Calculated properties

| Compound | Symmetry | Theory | Reflectance (450 nm) [%] | Reflectance (550 nm) [%] | Reflectance (633 nm) [%] | Reflectance (650 nm) [%] |
|---|---|---|---|---|---|---|
| AlZnY | P63/mmc | r2SCAN | 36 | 42 | 51 | 53 |
| ordered Ba0.5Ca2.5Mg2 | P4/mmm | r2SCAN | 57 | 61 | 64 | 64 |
| Nb3Ru3Ir2 | Pmmm | r2SCAN | 63 | 59 | 59 | 59 |
| HfMoSn4 | I4/mcm | r2SCAN | 55 | 54 | 55 | 56 |
| TaBS | R-3m | r2SCAN+rVV10 | 40 | 41 | 41 | 41 |
| Sn5Ag | Cmmm | r2SCAN | 84 | 82 | 82 | 81 |
| AlIr2ZrCa | I-4m2 | r2SCAN | 50 | 44 | 49 | 48 |
| La6As3P2Te | C2/m | r2SCAN+rVV10 | 32 | 31 | 33 | 33 |
| AuPt3Ba4 | Pmm2 | r2SCAN | 43 | 43 | 42 | 41 |
| Al4Au5 | Immm | r2SCAN | 68 | 70 | 71 | 71 |
| PdLaGe2 | Immm | r2SCAN | 48 | 48 | 51 | 51 |
| Fe2VGa | Fm-3m | r2SCAN | 59 | 55 | 51 | 52 |